Crystal & Symmetry & Method & Result \\
\hline
Cd5HgTe6 & P3m1 & Stillinger-Weber (force field) & shear modulus (VRH average) 18.94 GPa; Hill-averaged Young's modulus 49.48 GPa; c$_{11}$ 69.26 GPa; c$_{12}$ 30.87 GPa; c$_{13}$ 27.60 GPa; c$_{33}$ 72.44 GPa \\
Y$_{2}$Co$_{2}$RhPb & C2/m, No. 12 & PET-OMat-S (machine-learned potential) & shear modulus (VRH average) 34.40 GPa; Hill-averaged Young's modulus 93.17 GPa; Hill-averaged Poisson ratio 0.354; aggregate compressional wave velocity V$_{P}$ 4.105 km/s; polycrystalline transverse sound velocity 1.950 km/s; Θ$_{D}$ (elastic) 246.8 K \\
CsNaO & P4/nmm, No. 129 & PBEsol & shear modulus (VRH average) 10.47 GPa; Hill-averaged Young's modulus 26.12 GPa; c$_{11}$ 66.70 GPa; c$_{12}$ 2.51 GPa; c$_{13}$ 11.15 GPa \\
ZrTa$_{3}$O$_{6}$ & R$\bar{3}$, No. 148 & SevenNet-0 (machine-learned potential) & shear modulus (VRH average) 40.40 GPa; Hill-averaged Young's modulus 108.3 GPa; c$_{11}$ 171.0 GPa; c$_{12}$ 99.11 GPa; c$_{13}$ 80.25 GPa; c$_{33}$ 158.2 GPa \\
Li$_{3}$AgGe$_{2}$O$_{6}$ & P2$_{1}$, No. 4 & SevenNet-0 (machine-learned potential) & shear modulus (VRH average) 24.99 GPa; Hill-averaged Young's modulus 66.35 GPa; Γ-point frequency of the computational cell's topmost phonon branch 768.7 cm-1; Hill-averaged Poisson ratio 0.327; aggregate compressional wave velocity V$_{P}$ 4.858 km/s; polycrystalline transverse sound velocity 2.461 km/s \\
In$_{2}$GaN$_{2}$As & P3m1, No. 156 & PET-OMAD-S (machine-learned potential) & shear modulus (VRH average) 24.10 GPa; Hill-averaged Young's modulus 66.40 GPa; c$_{11}$ 111.2 GPa; c$_{12}$ 68.75 GPa; c$_{13}$ 74.79 GPa; c$_{33}$ 175.1 GPa \\
ordered SiS$_{0.5}$Se$_{1.5}$ & C2, No. 5 & PET-OMat-S (machine-learned potential) & shear modulus (VRH average) 13.37 GPa; Hill-averaged Young's modulus 32.64 GPa; Hill-averaged Poisson ratio 0.221; aggregate compressional wave velocity V$_{P}$ 3.328 km/s; polycrystalline transverse sound velocity 1.993 km/s; Θ$_{D}$ (elastic) 219.6 K \\
ordered CdS$_{0.25}$Se$_{0.5}$Te$_{0.25}$ & P3m1, No. 156 & Stillinger-Weber (force field) & shear modulus (VRH average) 28.40 GPa; Hill-averaged Young's modulus 71.84 GPa; c$_{11}$ 87.92 GPa; c$_{12}$ 32.32 GPa; c$_{13}$ 29.99 GPa; c$_{33}$ 97.87 GPa \\
TaW$_{2}$MoP$_{4}$ & C2, No. 5 & SevenNet-0 (machine-learned potential) & shear modulus (VRH average) 61.93 GPa; Hill-averaged Young's modulus 169.6 GPa; Hill-averaged Poisson ratio 0.369; aggregate compressional wave velocity V$_{P}$ 5.282 km/s; polycrystalline transverse sound velocity 2.403 km/s; Θ$_{D}$ (elastic) 327.9 K \\
ordered Mg$_{0.8}$Zn$_{0.2}$Se & I4/m, No. 87 & PBEsol & shear modulus (VRH average) 43.51 GPa; Hill-averaged Young's modulus 107.4 GPa; c$_{11}$ 125.4 GPa; c$_{12}$ 39.94 GPa; c$_{13}$ 37.27 GPa \\
NaMgCuF$_{6}$ & P312, No. 149 & PBEsol & shear modulus (VRH average) 21.70 GPa; Hill-averaged Young's modulus 55.46 GPa; c$_{11}$ 101.4 GPa; c$_{12}$ 42.85 GPa; c$_{13}$ 23.39 GPa; c$_{33}$ 40.88 GPa \\
TaMo$_{7}$ & Im$\bar{3}$m, No. 229 & EAM (force field) & shear modulus (VRH average) 116.3 GPa; Hill-averaged Young's modulus 303.2 GPa; c$_{11}$ 424.5 GPa; c$_{12}$ 174.0 GPa; c$_{44}$ 110.6 GPa; Hill-averaged Poisson ratio 0.304 \\